Calculated properties

LuPt (#62) | r2SCAN meta-GGA | ρ 14.85 g/cm3 | cohesive energy (E_coh) 6.39 eV/atom | density of states at the Fermi level 0.519 per eV per atom
Li2CoF4 (#65) | DFT (PBE) | ρ 3.20 g/cm3 | decomposition energy ΔEd (compound minus competing phases) 20 meV/atom | cohesive energy (E_coh) 4.24 eV/atom